Computed values

Al<sub>6</sub>Ge<sub>5</sub> (R-3c, no. 167), substitutional Zn on the Al site, 1 out of 24 by r2SCAN+rVV10 → energy of substitution 0.4 eV
ordered In<sub>0.25</sub>Ga<sub>0.75</sub>Se<sub>0.5</sub>S<sub>0.5</sub> (P-3m1, no. 164), substitutional Al on the Ga site (next to 1 Ga and 3 Se), 1 out of 18 by rVV10 → energy of substitution -0.4 eV
Zn<sub>3</sub>PdBa<sub>4</sub> (Pmm2, no. 25), substitutional In on the Zn site (site 3 of 3), 1 out of 12 by r2SCAN+SOC (remark: doubtful: it includes the strain energy of another functional's geometry) → energy of substitution -0.7 eV
BiAgF<sub>4</sub> (I4<sub>1</sub>md, no. 109), substitutional Pb on the Bi site, 1 out of 4 by MACE-MPA-0 (machine-learned potential) → energy of substitution 1.0 eV
Co<sub>3</sub>PdSiGe<sub>3</sub> (Cm, no. 8), substitutional Pt on the Pd site, 1 out of 4 by vdW-DF3-opt1 (remark: doubtful: it includes the strain energy of another functional's geometry) → energy of substitution 0.0 eV
Nb3Rh (Pm-3n), Hf substituting for Nb, 1 in 24 by DFT-LDA (remark: doubtful: it includes the strain energy of another functional's geometry) → energy of substitution -0.3 eV
SnCu<sub>2</sub>MgTe<sub>4</sub> (P-42m, no. 111), substitutional I on the Te site, 1 out of 16 by DFT (r2SCAN) → energy of substitution 0.1 eV
perovskite YGaO3 (Pnma), Hf substituting for Y, 1 in 8 by r2SCAN+rVV10 → energy of substitution 3.2 eV